Calculated properties

- Al2 Ge1 N4 Zn1 in Pc, No. 7, neutral N-site vacancy: DFT-r2SCAN change of the net moment by a vacancy 1 μB
- Ge1 Ni4 Si3 in P21/m, No. 11: DFT-r2SCAN root-mean-square Fermi velocity 7.06 10⁵ m/s, plasma frequency along a 5.59 eV, plasma frequency along b 5.38 eV, plasma frequency along c 4.65 eV
- (11-20)-oriented As1 Ga1 S1 Zn1 surface in R3m, No. 160: r2SCAN+rVV10 semilocal electron affinity 3.97 eV, semilocal ionisation energy 5.34 eV
- Ag32 Sc31 V1 in Im-3m, No. 229: DFT-r2SCAN bulk modulus 89 GPa
- Mn2Ir in Cmmm, (111) surface: DFT-r2SCAN work function 4.25 eV
- Gd4 I5 Si1 in C2/m, No. 12: DFT-r2SCAN largest atomic moment 7.12 μB, magnetisation 0.00 T, size of the spin polarisation at Fermi level 0.00 %, lead of parallel spins over the best other order -23 meV per magnetic atom
- UNi4Pt in F-43m, (111) surface: DFT-r2SCAN (remark: on the Pt side of (111), O next to Ni and U, H to Pt) barrier to splitting adsorbed H2O in r2SCAN 0.41 eV, transition-state energy for splitting H2O in r2SCAN -0.357 eV
- Lu2 Ni4 P3 Si1 in P4mm, No. 99: DFT-r2SCAN magnetic moment 0.00 μB per atom
- (001)-oriented Cu1 Ga3 Zr3 surface in Cmcm, No. 63, sites: 2: RPA, on RPBE's structures adsorption energy of CO in the RPA -1.92 eV
- Cl1 O1 V1 in Pmmn, No. 59: DFT-r2SCAN magnetic moment 0.00 μB per atom
- β-Zr2N2S: DFT-r2SCAN magnetic moment 0.00 μB per atom
- LiIrIn2 in Fm-3m, (111) surface: DFT-r2SCAN surface energy 0.89 J/m²
- Ag2 Bi2 La1 in Cmcm, No. 63: r2SCAN+rVV10 energy of the cheapest swap of two unlike atoms 1.22 eV
- Bi1 O22 Sr4 V6 Zr1 in P1, No. 1: DFT-r2SCAN formation energy -2.87 eV per atom
- Cs1 Nd1 O8 W2 in C2/c, No. 15: DFT-HSE06 (remark: 4f levels left out) calculated least direct gap 5.18 eV, calculated band gap with spin-orbit coupling 5.09 eV
- (110)-oriented Cd3 Te4 Zn1 surface in P-43m, No. 215: r2SCAN+rVV10 semilocal electron affinity 4.07 eV, semilocal ionisation energy 5.47 eV